Simulation summary

| compound | system | theory | remark | result |
|---|---|---|---|---|
| a-SiO2 (4.1 OH/nm²) | HfCl4 adsorbed on a full inhibitor layer of octylphosphonic acid (bound by OctPO3H2 + OH* → PC8H18O3* + H2O; 4.1 per nm²), 1.45 nm² cell, gas at 10 Pa | transition-state theory on optB88-vdW//r²SCAN+rVV10 | not checked against measurements; one patch of a glass that a learned potential made; the slab has a lower form; with estimated vibrations | log10(equilibrium coverage) of the molecularly adsorbed species at 250 °C, as a fraction of sites and with reactions neglected -7.3 |
| TiN (100), bare | reaction Ru(tmm)(CO)3 → Ru(tmm)(CO)2* + CO* (Ru(tmm)(CO)3 = tricarbonyl(trimethylenemethane)ruthenium) at a full inhibitor layer of 1,2-ethanedithiol (bound by ethanedithiol → C2H5S2* + ½ H2; 3.4 per nm²), 1.78 nm² cell | optB88-vdW//r²SCAN+rVV10 | not checked against measurements; an unconfirmed saddle; its electronic state is in doubt; the reference layer relaxed to a lower form | activation barrier from the adsorbed state 1.71 eV |
| bare Ru(0001) | reaction [C6H6N]* + Si(OH)(OtBu)3 → OH* + [C6H6N]Si(OtBu)3* (Si(OH)(OtBu)3 = tris(tert-butoxy)(hydroxy)silane) at a full inhibitor layer of aniline (bound by aniline → C6H6N* + ½ H2; 1.9 per nm²), 1.57 nm² cell, gas at 10 Pa | transition-state theory on r²SCAN+rVV10 | not checked against measurements; an unconfirmed saddle; with estimated vibrations | log₁₀ of the Arrhenius prefactor for the surface reaction starting from the adsorbed state, in s⁻¹, at 250 °C 13.5; decadic logarithm of the rate coefficient in s⁻¹ for reaction out of the adsorbed state at 250 °C 2.0 |
| AlN(0001), with NH2 on three in four of the top Al atoms and NH3 on the rest, carrying the product of N-H* + Ru(EtCp)(NC4H4) → N-Ru(EtCp)* + pyrrole | H2 adsorbed, 1.00 nm² cell, gas at 10 Pa | transition-state theory on optB88-vdW//r²SCAN+rVV10 | not checked against measurements; the polar slab has an unscreened field; the precursor's own reaction is doubtful | log10(equilibrium coverage) of the molecularly adsorbed species at 250 °C, as a fraction of sites and with reactions neglected -7.1 |
| amorphous HfO2 with 6.7 OH per nm² | reaction Mo(NMe2)4 → Mo(NMe2)3* + NMe2* (Mo(NMe2)4 = tetrakis(dimethylamido)molybdenum), 1.19 nm² cell | r²SCAN+rVV10 | a structure isn't fully relaxed; crowded by its periodic images; one patch of a glass that a learned potential made; other bonds change too | partial charge of the reacting O atom at the transition state from Bader analysis -1.31 e; partial charge of the reacting Hf atom at the transition state from Bader analysis 2.72 e; partial charge of the reacting Mo atom at the transition state from Bader analysis 1.90 e; partial charge of the reacting N atom at the transition state from Bader analysis -1.22 e |
| W (110), bare | trimethylaluminium adsorbed on a full inhibitor layer of butanethiol (bound by BuSH → C4H9S* + ½ H2; 6.1 per nm²), less one molecule per cell,, 1.48 nm² cell | transition-state theory on rev-vdW-DF2//r²SCAN+rVV10 | not checked against measurements; the reference layer relaxed to a lower form; with estimated vibrations | base-10 logarithm of the rate constant for desorption of the intact molecule in s⁻¹ at 150 °C 12.7 |
| bare Cu(111) | reaction Ru(EtCp)2 → C14H17Ru* + H* (by C-H scission; Ru(EtCp)2 = bis(ethylcyclopentadienyl)ruthenium) at a full inhibitor layer of (dimethylamino)dimethyl(octyl)silane (bound by SiMe2(nOct)(NMe2) → SiC12H28N* + ½ H2; 1.3 per nm²), 1.48 nm² cell, gas at 10 Pa | transition-state theory on rev-vdW-DF2//r²SCAN+rVV10 | not checked against measurements; an unconfirmed saddle; the inhibitors move aside, over an unknown barrier; with estimated vibrations | Arrhenius activation energy of the reaction from the adsorbed state at 250 °C 1.68 eV; decadic logarithm of the rate coefficient in s⁻¹ for reaction out of the adsorbed state at 250 °C -2.3; lg(k_rev/s⁻¹), T = 250 °C 4.5; lg of the reactive collision probability at the surface at 250 °C -15.1 |
| amorphous Al2O3 with 7.2 × 10¹⁴ F atoms/cm² | reaction Ru(PhEt)(Et-chd) → Ru(PhEt)* + Et-chd (Ru(PhEt)(Et-chd) = (1-ethyl-1,4-cyclohexadiene)(ethylbenzene)ruthenium), 1.11 nm² cell, gas at 10 Pa | transition-state theory on HSE06-D3(BJ)//r²SCAN+rVV10 | r2SCAN+rVV10 missed its lab check on sticking probabilities; a higher saddle may lie on the way; a lower path may exist; crowded by its periodic images; one patch of a glass that a learned potential made; the saddle may be that of another motion; the slab has a lower form | Arrhenius activation energy of the reaction from the adsorbed state at 250 °C 2.24 eV; decadic logarithm of the rate coefficient in s⁻¹ for reaction out of the adsorbed state at 250 °C -6.0; lg(k_rev/s⁻¹), T = 250 °C 9.1; lg of the reactive collision probability at the surface at 250 °C -11.0 |